DFT results

| Crystal | Space group | Functional | net spin moment [Bohr magnetons per atom] |
|---|---|---|---|
| rhombohedral LaAgTi2O6 | R32 | r2SCANh | 0.0 |